Calculated properties

Al₃AgTi₂ (P3m1) was studied in rMS-RPBEl, where its density of states within about 0.2 eV of the Fermi level equals 0.658 states/eV per atom.

A neutral Si vacancy (next to 9 Mo and 1 Ni) in Mo9NiSi6 (C2) (32-atom cell) was studied in DFT (PBEsol), where its density of states within about 0.4 eV of the Fermi level equals 0.646 states/eV per atom.

Within DFT (PBEsol), a neutral As-on-Bi antisite in Bi2AsSe (R-3m) (28-atom cell) is found to have a density of states within about 0.4 eV of the Fermi level of 0.473 states/eV per atom.

The (11-20) surface of LaAuZnAs2 (P3m1) (6.5 Å film) was studied in MACE-MPA-0 (machine-learned potential), where its surface energy equals 0.7 J/m2.

PdAgF4 (P21/c) was studied in SevenNet-l3i5 (machine-learned potential), where its volume equals 15 Å³/atom.

The (010) surface of YScIr (Pnma) (12.7 Å film) was studied in HISS, where its calculated band gap equals 0.0 eV.

Within DFT (PBEsol), the point defect In_Ge in K₃H₂GeNO₃ (P1̄) (1 of 4 replaced) is found to have a substitution energy of 4.0 eV.

The point defect Sb_As in ZrSrAs₂O₈ (C2/m) (1 of 6 replaced) was studied in SCAN0, where its calculated widest gap near the Fermi level equals 6.347 eV and its calculated gap between filled and empty levels equals 6.347 eV.